DFT results

| crystal | space group | measured | method | G [GPa] | Young's modulus [GPa] | ν | density ρ [g cm⁻³] | hydrostatic bulk modulus [GPa] | universal anisotropy index (5G_V/G_R + K_V/K_R − 6) |
|---|---|---|---|---|---|---|---|---|---|
| Mn2PdN | R-3m | - | DFT (r2SCAN) | 71.4 | 183 | 0.28 | 7.83 | 139 | 0.52 |
| CuLaCaTeS2 | Cmcm, orthorhombic | - | r²SCAN+rVV10 | 14.0 | 37.9 | 0.35 | 4.60 | 42.0 | 18 |
| AgIrSr2C | P4/mmm, tetragonal | - | DFT (r2SCAN) | 35.8 | 91.8 | 0.28 | 6.92 | 61.5 | 4.3 |
| Ga2ZnCa2 | C2/m, monoclinic | - | DFT (r2SCAN) | 29.6 | 73.8 | 0.25 | 4.14 | 48.6 | 0.22 |
| La2CuGaSe5 | Cmc21 | - | r²SCAN+rVV10 | 30.8 | 78.2 | 0.27 | 6.11 | 55.0 | 0.24 |
| Rh4NiLa2As3 | P-4m2, tetragonal | - | DFT (r2SCAN) | 50.9 | 137 | 0.34 | 8.93 | 145 | 0.31 |
| Ba2PdAuIn4 | Amm2 | - | DFT (r2SCAN) | 19.7 | 51.5 | 0.31 | 7.65 | 43.2 | 0.82 |
| Zn4B6O12S | I-43m, cubic | - | DFT (r2SCAN) | 90.8 | 235 | 0.30 | 4.13 | 192 | 0.06 |
| HfNi2Si | P63/mmc, hexagonal | - | DFT (r2SCAN) | 104 | 264 | 0.28 | 9.99 | 196 | 0.02 |
| NiCr2Ti3P6O24 | P1, triclinic | - | r²SCAN+U | 55.1 | 145 | 0.31 | 3.30 | 127 | 0.26 |
| WO3 | P63cm, hexagonal | WO3 (P21/c): density = 7.16 g/cm³ (crystalline, approximate), bulk modulus = 27 GPa | DFT (r2SCAN) | 56.6 | 147 | 0.30 | 6.37 | 123 | 0.08 |
| Al6Ru5Co | Immm, orthorhombic | - | DFT (r2SCAN) | 112 | 283 | 0.27 | 7.72 | 203 | 0.23 |